Calculated properties

Compound, Space group, System, Functional, Remark, Result
SnS-type Janus monolayer PbSnSe₂ having Sn–Se atoms on the top face and Pb–Se atoms on the bottom face, -, optimized from a polar starting geometry, LDA, not checked against measurements; it has no polar well, valence band edge referenced to the upper vacuum level -4.562 eV; CB edge position vs. top vacuum level -3.801 eV
indium(III) arsenide, F-43m, "tensile axis ∥ [210], all other σij = 0", r2SCAN, -, lateral strain ε_lat normal to the plane containing the load axis and [001] at 26.2% longitudinal tensile strain 0.8 %; lateral strain ε_lat normal to the plane containing the load axis and [001] at 27.5% longitudinal tensile strain 0.8 %
palladium silicide, P-62m, Ge in an interstitial position, optB86b-vdW on r2SCAN geometries, not checked against measurements, "dissolution energy of Ge, referenced to bulk Ge 0.34 eV"
amorphous Ga-Zn oxide (Ga:Zn = 1:5), -, "O atom (bonded to 2 Ga and 1 Zn; 3.05 Å from the defect) at interstitial H (charge +1; as a hydroxyl; nearest metals Zn at 2.4 Å, Ga at 2.5 Å, Zn at 2.6 Å, Ga at 2.6 Å and Zn at 2.8 Å)", HSE06 on r2SCAN geometries, such values missed their lab check; a learned potential made the glass, ¹⁷O quadrupole coupling constant (C_Q) 5.21 MHz
the reaction MoOBr* → MoBr* + O* on Mo/N-terminated β-Mo2N(001), -, -, r2SCAN+rVV10//rev-vdW-DF2, the same calculation in rev-vdW-DF2 missed its lab check, forward activation barrier from the adsorbed reactant 1.74 eV
a-InGaO (In:Ga = 3:1), -, "O atom (bonded to 3 In and 1 Ga; 3.04 Å from the defect) at interstitial H (charge -1; as a hydroxyl; nearest metals Ga at 2.4 Å, In at 2.6 Å, In at 2.7 Å, In at 2.8 Å and In at 2.9 Å)", HSE06 on r2SCAN geometries, "such values missed their lab check; a learned potential made the glass; metals trap two of the electrons, and in HSE06 such forms are almost never as stable as charge +1; includes a lasting rearrangement of the glass", ¹⁷O quadrupole coupling constant (C_Q) -2.89 MHz
c-indium sesquioxide, -, "C at the O position, spin magnetic moments of 1 and 0 μB in charge states +3 and +2, respectively", r2SCAN, it has rearranged away from the named sites; a lower state was found; one charge is never the lowest (negative U); this method missed its lab check, transition level ε(+3/+2) measured from the VBM 0.84 eV; transition level ε(+3/+2) measured down from the CBM 0.83 eV
Ta2N, P-3m1, "randomly placed Ru atoms on Ta sites, 12.1 per 100 lattice sites, or 18% of the Ta sites", r2SCAN on PBEsol geometries, -, N(EF) 0.41 states/(eV atom)
a-InGaO (In:Ga = 1:1), -, "O atom (bonded to 3 In; 2.97 Å from the defect) at an O vacancy holding one H (charge +1; as H on metal; the missing O was bonded to 2 In and 2 Ga; nearest metals Ga at 2.1 Å, In at 2.2 Å, Ga at 2.4 Å, In at 2.9 Å and In at 3.4 Å)", r2SCAN, such values missed their lab check; a learned potential made the glass; the structure isn't a minimum in HSE06, ¹⁷O quadrupole coupling constant (C_Q) 4.10 MHz; asymmetry ηQ of the quadrupole coupling tensor 0.57
intermediate of the gas-phase ligand exchange Ir(EtCp)(CO)2 + AlCl3 → IrCl(CO)2 + Al(EtCp)Cl2, -, "2S+1 = 1, both reactant-side and product-side bonds present", ωB97X-D3(BJ), -, distance between the Ir and C atoms whose bond is broken in the reaction 2.39 Å; Mayer bond order of the Ir–C bond broken in the reaction 0.74; distance between the Al and Cl atoms whose bond is broken in the reaction 2.23 Å; Mayer bond order of the Al–Cl bond broken in the reaction 0.76; distance between the Ir and Cl atoms that become bonded in the reaction 2.41 Å; Mayer bond order of the Ir–Cl bond formed in the reaction 0.42
gas-phase oxidative addition Rh(EtCp)(CO) + GeH4 → RhH(EtCp)(GeH3)(CO), -, -, PW6B95-D3(BJ)//ωB97X-D3(BJ), the same calculation in ωB97M-V missed its lab check on transition metals' reaction enthalpies, ΔH_rxn at 298 K -196.6 kJ mol⁻¹
isolated Zr adatom on Os(0001), -, -, r2SCAN+rVV10, this method missed its lab check on metal adatoms, "Ead, free-atom reference (negative for exothermic adsorption) -7.349 eV"
aluminum antimonide, F-43m, "H_i at the 30° Al-core Shockley partial, Burgers vector 1/6⟨112⟩, line along ⟨110⟩, glide plane (111), core structure: glide set, with its core atoms paired along the line, one defect per 17.5 Å of line", r2SCAN, "this method missed its lab check in Si; includes the potential of a charged line, which depends on the cell", binding energy to the dislocation (positive = attractive) at a Fermi level 0.14 eV above the VBM 1.81 eV; binding energy to the dislocation (positive = attractive) at a Fermi level 1 eV above the VBM 0.77 eV
H₃O⁺-mediated Si–N hydrolysis in the SiN_x cluster model Si(NH₂)(OH)₂-NH₂ in aqueous acid, -, "1 M etchant plus 3 more explicit water molecules, associative channel, second alternative to the lowest channel identified", DLPNO-CCSD(T)/CBS//B3LYP-D4 plus ωB97M-V/SMD solvation, this method missed its lab check; ωB97M-V's Si-N barriers are far below those from measured etch rates, Gibbs free energy barrier at 25 °C (largest rise from the reactants or any preceding minimum) 32.9 kJ mol⁻¹
gas-phase dissociative ionization e⁻ + CoCp(SMe2) → CoCp + Me2S⁺ + 2 e⁻, -, -, B2GP-PLYP-D3(BJ)//ωB97X-D3(BJ), not checked against measurements, 0 K thermochemical limit for the reaction 10.05 eV
clean (110) surface of copper, -, "N atom (in H3N2; bonded to 2 H and N, and to Cu of the surface) of the adsorbed product of the step N2H4 → NHNH2* + H* (N2H4 dissociates at a bond to H), coverage = 0.93/nm2", RPBE ΔSCF on r2SCAN+rVV10 geometries, the product may have lower forms, "binding energy of the N 1s photoemission line (zero at the Fermi level, calibrated using one measured line) 400.29 eV"
HfZrO4, Pc, "vacancy of Hf, net spin 0 μB at charge 0 and 1 μB at charge -1", HSE06, the same atoms are lower as another defect; a lower electronic state was found; such energies were too low in their lab check, "photon energy of vertical emission on electron capture at charge 0, if radiative 0.05 eV"
dimolybdenum carbide, Pbcn, Rh at the C position, optB86b-vdW on r2SCAN geometries, not checked against measurements, "heat of solution of rhodium (references: bulk Rh, diamond-phase carbon) 4.84 eV"
amorphous In-Zn oxide (In:Zn = 2:1), -, "In atom (bonded to 5 O; to 4 O without the defect; 2.83 Å from the defect) at interstitial H (charge -1; as a hydroxyl; nearest metals In at 2.6 Å, In at 2.8 Å, In at 2.8 Å, In at 2.8 Å and In at 3.2 Å)", LAK on r2SCAN geometries, "such values missed their lab check, which had only other elements; a learned potential made the glass; it may ionize in a larger cell; metals trap two of the electrons, and in HSE06 such forms are almost never as stable as charge +1; includes a lasting rearrangement of the glass", indium-115 quadrupolar coupling C_Q -238 MHz
magnesia, -, "complex formed by Al at the Mg position and a Mg vacancy defect, charge +1, spin 1, about C2v symmetry, nucleus: O with 6 Mg at 2.08 to 2.16 Å, 2.93 Å from the atom with the most spin, mean of 4 alike", r2SCAN on HSE06 geometries, in a test radical the isotropic part was over 25% off the all-electron value, ¹⁷O hyperfine coupling (Axx + Ayy + Azz)/3 -2.06 MHz; anisotropic part b of the ¹⁷O hyperfine interaction (A∥ = a_iso + 2b) -3.20 MHz
"Ge:V (Fd-3m, 3.12 at.% substitutional, N_V = 1.4×10²¹ cm⁻³)", -, "neutral dopants in a periodic supercell, undoped r2SCAN lattice parameters, without SOC, CBM taken at L", r2SCAN, not checked against measurements, εv − εF for the undoped host with a jellium background at matched hole concentration 0.492 eV
amorphous Ga-Zn oxide (Ga:Zn = 1:1), -, "Zn atom (bonded to 4 O; 2.11 Å from the defect) at an O vacancy with one H 4.0 Å away (charge -1; as H on metal; the missing O was bonded to 2 Ga and 2 Zn; the metals nearest to the vacant site are Ga at 1.3 Å, Zn at 1.8 Å, Zn at 2.1 Å, Zn at 3.2 Å and Zn at 3.4 Å)", LAK on r2SCAN geometries, such values missed their lab check; a learned potential made the glass; metals trap two of the electrons, ⁶⁷Zn C_Q -16.8 MHz
wurtzite GaN with 8.33% Sr and 8.33% Zr on the cation sublattice, -, "stress-free, Ga₄₀Sr₄Zr₄N₄₈ SQS supercell, one configuration", HSE06, not checked against measurements, "static dielectric constant perpendicular to c at fixed strain 10.61; κ33 (static, fixed strain) 12.57"
anion-site S-doped P21/c monoclinic ZrO₂ at 3.12% of anion sites, -, fully relaxed Zr₃₂O₆₂S₂ supercell, PBEsol, not checked against measurements, relative energy with respect to the ferroelectric Pca2_1 phase -57.8 meV per formula unit